First-principles data

a-InGaZnO$_4$ at a low density of 5.24 g/cm³, In atom (bonded to 5 O at 2.05 to 2.20 Å) (the higher in coupling of 2 such), pristine structure from quench run 1
functional: r²SCAN
remark: such values missed their lab check, which had only other elements; a learned potential made the glass
¹¹⁵In quadrupolar coupling constant C_Q: 167 MHz
quadrupole asymmetry parameter η: 0.63

amorphous In-Ga-Zn-O (In:Ga:Zn = 1:1:4), In atom (bonded to 4 O and 1 H; to 5 O without the defect; 2.20 Å from the defect) at an O vacancy holding one H (charge +1; as H on metal; the missing O was bonded to 1 In and 3 Zn; nearest metals Zn at 1.7 Å, Zn at 1.9 Å, In at 2.2 Å, Zn at 2.5 Å and Ga at 3.6 Å)
functional: HSE06 on r2SCAN geometries
remark: such values missed their lab check, which had only other elements; a learned potential made the glass
¹¹⁵In quadrupolar coupling constant C_Q: -254 MHz

amorphous In-Ga-O with In:Ga = 1:5, In atom (bonded to 6 O; 3.26 Å from the defect) at interstitial H (charge +1; as a hydroxyl; nearest metals Ga at 2.3 Å, Ga at 2.4 Å, Ga at 2.5 Å, In at 3.1 Å and In at 3.2 Å)
functional: HSE06 on r2SCAN geometries
remark: such values missed their lab check, which had only other elements; a learned potential made the glass
¹¹⁵In quadrupolar coupling constant C_Q: 80 MHz

amorphous In-Ga-Zn-O (In:Ga:Zn = 2:1:1), In atom (bonded to 5 O at 2.07 to 2.31 Å), pristine structure from quench run 1
functional: r²SCAN
remark: such values missed their lab check, which had only other elements; a learned potential made the glass
¹¹⁵In quadrupolar coupling constant C_Q: -250 MHz
quadrupole asymmetry parameter η: 0.45

amorphous In-Ga-Zn-O (In:Ga:Zn = 10:1:1), In atom (bonded to 5 O at 2.08 to 2.43 Å), pristine structure from quench run 3
functional: r2SCAN with semicore states
remark: such values missed their lab check, which had only other elements; a learned potential made the glass
¹¹⁵In quadrupolar coupling constant C_Q: -256 MHz

amorphous In-Ga-O with In:Ga = 3:1, In atom (bonded to 6 O; 3.73 Å from the defect) at an O vacancy holding one H (charge +1; as H on metal; the missing O was bonded to 3 In; nearest metals In at 2.0 Å, In at 2.1 Å, In at 2.2 Å, In at 3.7 Å and In at 3.7 Å)
functional: r²SCAN
remark: such values missed their lab check, which had only other elements; a learned potential made the glass
¹¹⁵In quadrupolar coupling constant C_Q: 177 MHz
quadrupole asymmetry parameter η: 0.61

amorphous In-Ga-Zn-O (In:Ga:Zn = 3:1:1), In atom (bonded to 6 O at 2.06 to 2.37 Å), pristine structure from quench run 2
functional: LAK on r2SCAN geometries
remark: such values missed their lab check, which had only other elements; a learned potential made the glass
¹¹⁵In quadrupolar coupling constant C_Q: -299 MHz

amorphous In-Zn-O with In:Zn = 1:3, In atom (bonded to 6 O; 3.92 Å from the defect) at an O vacancy (charge +2; the missing O was bonded to 1 In and 3 Zn; nearest metals Zn at 2.0 Å, Zn at 2.3 Å, In at 2.6 Å, Zn at 2.7 Å and Zn at 3.3 Å)
functional: LAK on r2SCAN geometries
remark: such values missed their lab check, which had only other elements; a learned potential made the glass
¹¹⁵In quadrupolar coupling constant C_Q: -123 MHz

amorphous In-Ga-Zn-O (In:Ga:Zn = 2:1:3), In atom (bonded to 6 O; 3.09 Å from the defect) at interstitial H (charge -1; as H on metal; nearest metals Zn at 1.6 Å, Zn at 1.9 Å, Zn at 2.1 Å, Zn at 2.3 Å and Zn at 3.0 Å)
functional: HSE06 on r2SCAN geometries
remark: such values missed their lab check, which had only other elements; a learned potential made the glass; usually not the lowest form at this charge
¹¹⁵In quadrupolar coupling constant C_Q: -150 MHz

amorphous In-Zn-O with In:Zn = 2:1, In atom (bonded to 5 O at 2.01 to 2.31 Å), pristine structure from quench run 1
functional: LAK on r2SCAN geometries
remark: such values missed their lab check, which had only other elements; a learned potential made the glass
¹¹⁵In quadrupolar coupling constant C_Q: -250 MHz

non-crystalline In$_2$O$_3$, In atom (neighbours O at 2.09, 2.12, 2.14, 2.22, 2.33 and 2.34 Å; nearest metal In at 3.37 Å; 2.57 Å from the defect) at interstitial H (charge +1; as a hydroxyl; nearest metals In at 2.5 Å, In at 2.6 Å, In at 2.7 Å, In at 2.8 Å and In at 3.0 Å)
functional: LAK on r2SCAN geometries
remark: such values missed their lab check, which had only other elements; a learned potential made the glass
¹¹⁵In quadrupolar coupling constant C_Q: -210 MHz
quadrupole asymmetry parameter η: 0.56

amorphous In-Zn oxide (In:Zn = 1:1), In atom (bonded to 6 O; 3.90 Å from the defect) at interstitial H (charge +1; as a hydroxyl; nearest metals Zn at 2.4 Å, Zn at 2.6 Å, In at 2.6 Å, In at 2.8 Å and In at 3.0 Å)
functional: r²SCAN
remark: such values missed their lab check, which had only other elements; a learned potential made the glass
¹¹⁵In quadrupolar coupling constant C_Q: 118 MHz
quadrupole asymmetry parameter η: 0.11